Simulation summary

compound, case, functional, remark, result
amorphous In-Ga oxide (In:Ga = 1:2), "O atom (neighbours Ga at 1.88 Å (which has 4 O), Ga at 1.93 Å (4 O), In at 2.12 Å (6 O); 2.1 Å from the defect) at an O vacancy (charge +2; the missing O was bonded to 3 In and 1 Ga; nearest metals Ga at 2.3 Å, In at 2.3 Å, In at 2.4 Å, In at 2.7 Å and Ga at 2.9 Å)", r²SCAN, "not checked against measurements; a learned potential made the glass; without the cell's charged background, about 0.2 eV higher per unit of positive charge; with the core hole its sign may differ", "initial-state O 1s core-level binding energy shift relative to the O average in the defect-free film 0.66 eV; O 1s binding energy shift in the initial-state approximation, relative to the same atom without the defect 0.77 eV"
"In-Ga-Zn oxide (amorphous, 4:1:1 metal atomic ratio)", "O atom (bonded to 2 In and 1 Zn; 3.13 Å from the defect) at an O vacancy with one H 2.6 Å away (charge -1; as H on metal; the missing O was bonded to 3 In and 1 Zn; the metals nearest to the vacant site are Ga at 1.7 Å, In at 1.7 Å, In at 2.5 Å, In at 2.9 Å and Zn at 3.2 Å)", r²SCAN, "not checked against measurements; a learned potential made the glass; metals trap two of the electrons, and in HSE06 such forms are almost never as stable as charge +1; without the cell's charged background, about 0.2 eV higher per unit of positive charge; with the core hole its sign may differ", "initial-state O 1s core-level binding energy shift relative to the O average in the defect-free film 0.04 eV; O 1s binding energy shift in the initial-state approximation, relative to the same atom without the defect 0.16 eV"
amorphous Ga-Zn oxide (Ga:Zn = 2:1), "O atom (bonded to 2 Ga and 1 Zn; 3.95 Å from the defect) at interstitial H (charge -1; as H on metal; nearest metals Ga at 1.5 Å, Zn at 2.2 Å, Ga at 2.7 Å, Ga at 3.2 Å and Zn at 3.7 Å)", r²SCAN, "not checked against measurements; a learned potential made the glass; usually not the lowest form at this charge; without the cell's charged background, about 0.2 eV higher per unit of positive charge; with the core hole its sign may differ", "initial-state O 1s core-level binding energy shift relative to the O average in the defect-free film -0.55 eV; O 1s binding energy shift in the initial-state approximation, relative to the same atom without the defect -0.33 eV"
amorphous indium-zinc oxide (2:1 In:Zn), "O atom (neighbours In at 2.08 Å (which has 5 O), In at 2.23 Å (6 O), In at 2.24 Å (5 O), In at 2.28 Å (6 O)), defect-free, quenched sample 3", r²SCAN, not checked against measurements; a learned potential made the glass, initial-state O 1s core-level binding energy shift relative to the O average in the defect-free film 0.09 eV
amorphous gallium-zinc oxide (5:1 Ga:Zn), "O atom (bonded to 2 Ga and 1 Zn; 2.60 Å from the defect) at an O vacancy (charge +2; the missing O was bonded to 2 Ga and 1 Zn; nearest metals Zn at 2.1 Å, Ga at 2.4 Å, Ga at 2.6 Å, Ga at 2.9 Å and Ga at 3.2 Å)", r²SCAN, "not checked against measurements; a learned potential made the glass; without the cell's charged background, about 0.2 eV higher per unit of positive charge; with the core hole its sign may differ", "initial-state O 1s core-level binding energy shift relative to the O average in the defect-free film 0.46 eV; O 1s binding energy shift in the initial-state approximation, relative to the same atom without the defect 0.52 eV"
amorphous indium-gallium oxide (3:1 In:Ga), "O atom (bonded to 4 In; 3.07 Å from the defect) at an O vacancy holding one H (charge +1; as H on metal; the missing O was bonded to 3 In and 1 Ga; nearest metals Ga at 1.8 Å, In at 2.2 Å, In at 2.3 Å, In at 2.8 Å and Ga at 3.4 Å)", r²SCAN, "not checked against measurements; a learned potential made the glass; without the cell's charged background, about 0.2 eV higher per unit of positive charge; with the core hole its sign may differ", "initial-state O 1s core-level binding energy shift relative to the O average in the defect-free film 0.35 eV; O 1s binding energy shift in the initial-state approximation, relative to the same atom without the defect 0.12 eV"
"In-Ga-Zn oxide (amorphous, 3:2:1 metal atomic ratio)", "O atom (bonded to 1 In and 2 Ga; 2.89 Å from the defect) at an O vacancy (charge +2; the missing O was bonded to 4 In; nearest metals In at 2.3 Å, In at 2.4 Å, In at 2.6 Å, In at 2.7 Å and Ga at 3.3 Å)", r²SCAN, "not checked against measurements; a learned potential made the glass; the structure isn't a minimum in HSE06; without the cell's charged background, about 0.2 eV higher per unit of positive charge; with the core hole its sign may differ", "initial-state O 1s core-level binding energy shift relative to the O average in the defect-free film -0.01 eV; O 1s binding energy shift in the initial-state approximation, relative to the same atom without the defect -0.10 eV"
"In-Ga-Zn oxide (amorphous, 2:3:1 metal atomic ratio)", "O atom (bonded to 2 In and 1 Ga; 2.55 Å from the defect) at an O vacancy holding one H (charge +1; as H on metal; the missing O was bonded to 1 In, 2 Ga and 1 Zn; nearest metals Ga at 2.0 Å, Zn at 2.1 Å, In at 2.3 Å, Ga at 2.4 Å and Ga at 3.4 Å)", r²SCAN, "not checked against measurements; a learned potential made the glass; includes a lasting rearrangement of the glass; without the cell's charged background, about 0.2 eV higher per unit of positive charge; with the core hole its sign may differ", "initial-state O 1s core-level binding energy shift relative to the O average in the defect-free film -0.11 eV; O 1s binding energy shift in the initial-state approximation, relative to the same atom without the defect -0.08 eV"